First-principles data

Task: estimate the PBE result for the (110) surface of CoNiSi in F-43m (9.5 Å film).
Answer: net magnetic moment μ 0.5 μ_B/atom